Simulation summary

cubic ScIr<sub>2</sub>In in Fm-3m | DFT (LDA) (remark: doubtful: differences from other cells or methods may come from unequal k-meshes, smearings or other settings) | Voigt–Reuss–Hill shear modulus: 71.56 GPa | Young's modulus E in the Hill approximation: 192.8 GPa | second-order elastic constant C<sub>11</sub>: 253.9 GPa | second-order elastic constant C<sub>12</sub>: 189.2 GPa
tetragonal Sr<sub>2</sub>Sc<sub>2</sub>O<sub>5</sub> in P4/mmm | rigid-ion Morse (force field) | Voigt–Reuss–Hill shear modulus: 48.79 GPa | Young's modulus E in the Hill approximation: 128.8 GPa | second-order elastic constant C<sub>11</sub>: 219.9 GPa | second-order elastic constant C<sub>12</sub>: 159.4 GPa | second-order elastic constant C<sub>13</sub>: 50.74 GPa | second-order elastic constant C<sub>33</sub>: 164.8 GPa
KRb4CuO2Se in P4/mmm | MACE-MPA-0 (machine-learned potential) | Voigt–Reuss–Hill shear modulus: 11.10 GPa | Young's modulus E in the Hill approximation: 28.50 GPa | second-order elastic constant C<sub>11</sub>: 37.22 GPa | second-order elastic constant C<sub>12</sub>: 7.65 GPa | second-order elastic constant C<sub>13</sub>: 14.30 GPa | second-order elastic constant C<sub>33</sub>: 58.53 GPa
tetragonal MoCrN in P4/nmm | MACE-MPA-0 (machine-learned potential) | Voigt–Reuss–Hill shear modulus: 89.65 GPa | Young's modulus E in the Hill approximation: 242.2 GPa | second-order elastic constant C<sub>11</sub>: 419.5 GPa | second-order elastic constant C<sub>12</sub>: 279.4 GPa | second-order elastic constant C<sub>13</sub>: 169.8 GPa | second-order elastic constant C<sub>33</sub>: 383.8 GPa
rhombohedral Lu<sub>2</sub>Y<sub>2</sub>GaN<sub>5</sub> in R-3m | SevenNet-l3i5 (machine-learned potential) | Voigt–Reuss–Hill shear modulus: 86.38 GPa | Young's modulus E in the Hill approximation: 223.7 GPa | second-order elastic constant C<sub>11</sub>: 304.2 GPa | second-order elastic constant C<sub>12</sub>: 136.9 GPa | second-order elastic constant C<sub>13</sub>: 105.9 GPa | second-order elastic constant C<sub>33</sub>: 333.0 GPa
hexagonal Ta<sub>4</sub>N<sub>2</sub>PAs in P-6m2 | MACE-MPA-0 (machine-learned potential) | Voigt–Reuss–Hill shear modulus: 92.59 GPa | Young's modulus E in the Hill approximation: 248.9 GPa | second-order elastic constant C<sub>11</sub>: 348.9 GPa | second-order elastic constant C<sub>12</sub>: 184.8 GPa | second-order elastic constant C<sub>13</sub>: 245.0 GPa | second-order elastic constant C<sub>33</sub>: 374.2 GPa
tetragonal Sc<sub>2</sub>ZnGa in P4/mmm | PET-OMAD-S (machine-learned potential) | Voigt–Reuss–Hill shear modulus: 45.20 GPa | Young's modulus E in the Hill approximation: 114.1 GPa | second-order elastic constant C<sub>11</sub>: 160.6 GPa | second-order elastic constant C<sub>12</sub>: 13.03 GPa | second-order elastic constant C<sub>13</sub>: 65.66 GPa | second-order elastic constant C<sub>33</sub>: 108.3 GPa
tetragonal ZnCdHg<sub>2</sub>S<sub>4</sub> in I-4 | PET-MAD-S 1.6 (machine-learned potential) | Voigt–Reuss–Hill shear modulus: 17.21 GPa | Young's modulus E in the Hill approximation: 47.15 GPa | max. Γ phonon freq. (computed cell): 298.5 cm⁻¹ | enthalpy of mixing ΔH<sub>mix</sub> from the I-42d end members CdHgS<sub>2</sub> and ZnHgS<sub>2</sub>: 0.530 meV atom⁻¹ | Hill-averaged Poisson ratio: 0.370 | aggregate compressional wave velocity V<sub>P</sub>: 3.704 km s⁻¹
tetragonal BaSrCu<sub>2</sub>S<sub>2</sub>F<sub>2</sub> in P4mm | DFT-PBEsol | Voigt–Reuss–Hill shear modulus: 34.84 GPa | Young's modulus E in the Hill approximation: 90.11 GPa | second-order elastic constant C<sub>11</sub>: 132.4 GPa | second-order elastic constant C<sub>12</sub>: 34.75 GPa | second-order elastic constant C<sub>13</sub>: 54.15 GPa
rhombohedral SrCaO<sub>2</sub> in R-3m | PET-OMat-S (machine-learned potential) | Voigt–Reuss–Hill shear modulus: 60.99 GPa | Young's modulus E in the Hill approximation: 149.8 GPa | second-order elastic constant C<sub>11</sub>: 170.8 GPa | second-order elastic constant C<sub>12</sub>: 53.12 GPa | second-order elastic constant C<sub>13</sub>: 50.70 GPa | second-order elastic constant C<sub>33</sub>: 176.2 GPa
monoclinic LaGaOSeS in P2<sub>1</sub>/m | DFT-PBEsol | Voigt–Reuss–Hill shear modulus: 37.86 GPa | Young's modulus E in the Hill approximation: 98.10 GPa | max. Γ phonon freq. (computed cell): 661.5 cm⁻¹ | enthalpy of mixing ΔH<sub>mix</sub> from the Pbcm end members LaGaOS<sub>2</sub> and LaGaOSe<sub>2</sub>: 7.715 meV atom⁻¹ | Hill-averaged Poisson ratio: 0.296 | aggregate compressional wave velocity V<sub>P</sub>: 4.696 km s⁻¹
triclinic Au<sub>2</sub>CdZn<sub>3</sub>AlGaS<sub>8</sub> in P1 | MACE-MPA-0 (machine-learned potential) | Voigt–Reuss–Hill shear modulus: 21.24 GPa | Young's modulus E in the Hill approximation: 55.40 GPa | Hill-averaged Poisson ratio: 0.304 | aggregate compressional wave velocity V<sub>P</sub>: 3.883 km s⁻¹ | v<sub>t</sub> (polycrystal): 2.060 km s⁻¹ | Θ<sub>D</sub> (elastic): 245.0 K